Calculated properties

Compound, Space group, System, Theory, Result
Pd2YGe2, "I4/mmm, #139", -0.5% uniaxial strain along [100], DFT (PBEsol), density of electronic states g(E) within roughly 0.2 eV on either side of the Fermi level 0.533 states/eV per atom; elastic strain energy 0.115 meV per atom; stress along the uniaxial loading direction (positive for tension) -0.468 GPa
ScZnSe2, "R-3m, #166", on the lattice of MgScSe2, HSE06 hybrid DFT, density of electronic states g(E) within roughly 0.2 eV on either side of the Fermi level 0.399 states/eV per atom; average Fermi velocity 4.088 10⁵ m/s
Ga3AlCo4Y2, "Amm2, #38", on the lattice of Y2Rh4AlGa3, r2SCAN meta-GGA, density of electronic states g(E) within roughly 0.2 eV on either side of the Fermi level 0.556 states/eV per atom
ZnAg6Al, P-6m2, -, MS0, density of electronic states g(E) within roughly 0.2 eV on either side of the Fermi level 0.307 states/eV per atom